DFT results

InGaZnO4 (amorphous, low density, 5.24 g/cm³), Zn atom (neighbours O at 1.94, 1.96, 1.99 and 2.12 Å; nearest metal Zn at 3.07 Å; 2.71 Å from the defect) at interstitial H (charge +1; as a hydroxyl; nearest metals In at 2.6 Å, Zn at 2.7 Å, Zn at 2.7 Å, Zn at 2.7 Å and Ga at 3.3 Å) / r2SCAN ΔSCF (remark: not checked against measurements; a learned potential made the glass; without the cell's charged background, about 0.2 eV higher per unit of positive charge) / Zn 2p core-level binding energy shift relative to the Zn average in the defect-free film 0.14 eV